When zinc blende ZnO with Li on 16.7% of the cation sites and Al on 16.7% of the cation sites (stress-free, one quasi-random Zn32Li8Al8O48 cell) is calculated with r2SCAN+rVV10, the Bader charge of Zn (average) is 1.27 e, the Bader charge of Al (average) is 2.56 e, the Bader charge of Li (average) is 0.89 e and the Bader charge of O (average) is -1.42 e.
We ran r2SCAN+rVV10 on zinc blende ZnS with Mg on 33.3% of the cation sites (stress-free, one quasi-random Zn32Mg16S48 cell) and found that its Bader charge of Zn (average) is 0.97 e, its Bader charge of Mg (average) is 1.67 e and its Bader charge of S (average) is -1.20 e.
When rock salt ZnO with Mn on 16.7% of the cation sites (stress-free, one quasi-random Zn40Mn8O48 cell) is calculated with r2SCAN+rVV10, the Bader charge of Zn (average) is 1.33 e, the Bader charge of Mn (average) is 1.49 e and the Bader charge of O (average) is -1.35 e.
We ran r2SCAN+rVV10 on w-Zn0.67Mg0.33O with 4.17% Ge and 4.17% compensating vacancies on the cation sublattice (cell and ions relaxed to zero stress, single Zn28Mg16Ge2O48 SQS cell) and found that its Bader charge of Zn (average) is 1.28 e, its Bader charge of Mg (average) is 1.74 e, its Bader charge of Ge (average) is 2.43 e and its Bader charge of O (average) is -1.43 e.
We ran r2SCAN+rVV10 on wurtzite-type ZnO with calcium substituted on 25% of the cation sites ((0001) film, +2% biaxial strain, one Zn36Ca12O48 SQS) and found that its Bader charge of Zn (average) is 1.27 e, its Bader charge of Ca (average) is 1.54 e and its Bader charge of O (average) is -1.34 e.
We ran r2SCAN+rVV10 on ZnO, layered hexagonal, buckling suppressed by constraint, Sc dopant on 8.33% and compensating V_cation on 4.17% of cation sites (cell and ions relaxed to zero stress, single Zn42Sc4O48 SQS cell) and found that its Bader charge of Zn (average) is 1.31 e, its Bader charge of Sc (average) is 2.04 e and its Bader charge of O (average) is -1.32 e.